{"formula": "CH2ICHO(ads) on Ru(0001)", "xc": "rev-vdW-DF2", "remark": "some starts fell apart, so it may be short-lived", "r(C–I) within the adsorbate [Å]": 2.31}